hybrid DFT (HSE06) gives interstitial H near the Al2O3/In0.5Ga0.5As(110) interface (0.2 Å into the amorphous Al2O3 from interface 2, the lower (110) face of In0.5Ga0.5As against Al2O3, bonded to 1 As at charge +1, bonded to 1 Al + 1 Ga at charge -1) (remark: one site in one model; shallow levels aren't counted) a q (E_VBM ≤ E_F ≤ E_CBM, In0.5Ga0.5As) of 1 e.